amorphous TiO2 with 4.1 OH per nm², carrying the product of O-H* + Ru(EtCp)2 → O-Ru(EtCp)* + EtCpH, reaction Ru(EtCp)* + H2 → RuH(EtCp)* + H* (with that H on an atom that held the fragment), 1.46 nm² cell, gas at 10 Pa by transition-state theory on HSE06-D3(BJ)//r2SCAN+rVV10 (remark: not checked against measurements; includes a rearrangement of the surface; one patch of a glass that a learned potential made; the adsorbed molecule has a nearly broken bond; the product can fall back, so it assumes a further step that takes 1 s) -> log10(net TOF / s⁻¹) at 150 °C, without competing reactions -2.4, log10(net TOF / s⁻¹) at 250 °C, without competing reactions -4.0, log10(net TOF / s⁻¹) at 350 °C, without competing reactions -5.0, log10(net TOF / s⁻¹) at 450 °C, without competing reactions -5.8
InGaZnO4 with an amorphous structure, O atom (bonded to 3 In and 1 Zn; 2.81 Å from the defect) at an O vacancy holding two H (charge 0; as two H on metals; the missing O was bonded to 3 In and 1 Zn; nearest metals In at 1.8 Å, Zn at 2.0 Å, In at 2.2 Å, In at 2.6 Å and Ga at 3.5 Å) by HSE06 on r2SCAN geometries (remark: such values missed their lab check; a learned potential made the glass; includes a lasting rearrangement of the glass; the sign means little, as η is near 1) -> ¹⁷O quadrupolar coupling constant C_Q 2.44 MHz
bare Cu(111), reaction HfCp(NMe2)3 → C11H22HfN3* + H* (by C-H scission; HfCp(NMe2)3 = (cyclopentadienyl)tris(dimethylamido)hafnium) at a full inhibitor layer of pyridine (bound by pyridine → C5H4N* + ½ H2; 4.7 per nm²), less one molecule per cell,, 1.48 nm² cell, gas at 10 Pa by transition-state theory on optB88-vdW//r2SCAN+rVV10 (remark: not checked against measurements; a product has no bond to the surface, and might desorb; with estimated vibrations) -> log10 of the backward rate constant (s⁻¹) at 250 °C 9.5
the aqueous cleavage of the Si-N bond of SiF3-N(SiH3)2 (a cluster model of silicon nitride) by acid hydrolysis with H3O⁺, 3 further explicit waters, etchant at 1 mol/L, associative path by r2SCAN-D4/SMD//B3LYP-D4 (remark: this method missed its lab check) -> Gibbs free energy of the fourth transition state (Si-N bond cleavage) relative to the separated reactants at 25 °C 31.6 kJ mol⁻¹, ΔG of the product complex vs. separated reactants (25 °C) 2.7 kJ mol⁻¹
amorphous Si3N4 with F and NH surface densities of 4.3 and 4.3 nm⁻², respectively, etch step (*N)3SiF + F2(g) → (*N)2SiF2 + *NF (F2 breaking the Si-N back bond), site: Si, initial bonds: F 1.58 Å, N 1.73 Å, N 1.77 Å, N 1.80 Å, bond broken: 1.80 Å, cell area: 1.16 nm² by r2SCAN+rVV10 (remark: its edge-sharing tetrahedra may be unusually reactive; one patch of a glass that a learned potential made; one site of one small amorphous model; the surface is metastable, as it has a lower form) -> new Si-F bond length in the product 1.57 Å, new N-F bond length in the product 1.46 Å
the gas-phase dissociative electron attachment e⁻ + TaF4(NH2) → TaF4 + NH2⁻ by ωB97M-V//ωB97X-D3(BJ) (remark: not checked against measurements) -> thermochemical onset at 0 K 3.54 eV
4H-SiC (P63mc), Ca on Si's site, on the quasi-cubic site of Si, net spin 2 μB at charge 0 and 1 μB at charge -1 by DD-r2SCAN (remark: the spin is unsure; from an extrapolated curve; such barriers missed their lab check, and real ones can be far lower) -> classical electron trapping barrier from configuration-coordinate potential energy curves, defect charge 0 before capture 2.29 eV
reaction [Mg(H2O)6]²⁺ ⇌ [Mg(OH)(H2O)5]⁺ + H⁺ in aqueous solution by ωB97M-V/SMD//B3LYP-D4 with 12 explicit outer waters (remark: this method missed its lab check; the method's mean absolute error on like measurements is 1.6 log units) -> ionisation constant pKa at 25 °C 8.8, standard Gibbs free energy change for the reaction at 25 °C 50.4 kJ mol⁻¹
amorphous HfO2 surface with an F coverage of 6.7 nm⁻², reaction Hf(Me2amd)* + F* + H(Me2amd)(g) → Hf(Me2amd)2* + HF(g) (Me2amd = N,N'-dimethylacetamidinate) at a top Hf atom (originally bonded to 5 F and 1 O), surface area of 1.19 nm² per cell by HSE06-D3(BJ)//r2SCAN+rVV10 (remark: not checked against measurements; a state may be metastable; crowded by its periodic images; one patch of a glass that a learned potential made; the surface is metastable, as it has a lower form) -> reaction energy of the ligand uptake step 0.04 eV
oxygen vacancy in amorphous indium–gallium–zinc oxide (In:Ga:Zn atomic ratio 5:1:6), E_F at CBM, ½O2 as reference state, 162-atom structure no. 4 by r2SCAN (remark: a learned potential made the glass; not checked against measurements; corrected for the glass's own relaxation; the neutral vacancy may ionise in a larger cell) -> formation energy of the most favorable site in the 0 charge state 2.94 eV
atomic Cl on Si-terminated IrSi(011) (axes b < a < c) by r2SCAN+rVV10//rev-vdW-DF2 (remark: the same calculation in rev-vdW-DF2 missed its lab check on binding energies) -> Gibbs adsorption energy within the harmonic approximation at 200 °C and 10 Pa -2.82 eV, Gibbs adsorption energy within the harmonic approximation at 300 °C and 10 Pa -2.62 eV, Gibbs adsorption energy within the harmonic approximation at 400 °C and 10 Pa -2.41 eV
HfAl (Cmcm, orthorhombic), exactly stoichiometric by RPBE + transition-state theory with r2SCAN vibrations (remark: the same calculation in r2SCAN missed its lab check on diffusion in compounds; a lower path may exist) -> E_a(D_f.u., ∥ b, 300 °C) for net transport of whole formula units, non-tracer 4.65 eV, lg(D_∥b/(cm²/s)) for net, non-tracer transport of complete formula units, T = 100 °C -62.4, lg(D_∥b/(cm²/s)) for net, non-tracer transport of complete formula units, T = 300 °C -40.5, lg(D_∥b/(cm²/s)) for net, non-tracer transport of complete formula units, T = 400 °C -34.5
*CH3C(O)CHCCHC + *O → *CH2C(O)CHCCHC + *OH on Ru(0001) by rev-vdW-DF2 (remark: not checked against measurements) -> reaction energy with each species adsorbed separately 0.38 eV
cation-codoped polar orthorhombic Hf0.5Zr0.5O2 containing Ga (6.25% of cation sites) and Ta (6.25% of cation sites), σ = 0, single SQS configuration, Hf14Zr14Ga2Ta2O64 by r2SCAN (remark: not checked against measurements) -> lattice constant a 5.274 Å, cell length b 5.021 Å, c 5.060 Å
reaction chain-C6* → CCCC* + C2* on Si-terminated PtSi(011) (axes b < a < c), chain-C6: a chain of bare carbon atoms by optB88-vdW//rev-vdW-DF2 (remark: the same calculation in rev-vdW-DF2 missed its lab check) -> E_TS − E_IS, with the adsorbed reactant as initial state 2.06 eV
indium zinc oxide (amorphous, 1 In per 2 Zn), Zn atom (bonded to 4 O at 1.92 to 2.11 Å) (the lower in coupling of 2 such), pristine, quenched model 1 by HSE06 on r2SCAN geometries (remark: such values missed their lab check; a learned potential made the glass; the sign means little, as η is near 1) -> C_Q(⁶⁷Zn) -21.4 MHz